formula	space group	functional	calculated E<sub>gap</sub> [eV]
BaSr<sub>15</sub>Cu<sub>8</sub>O<sub>24</sub>	C2, No. 5	r2SCAN+U	1.7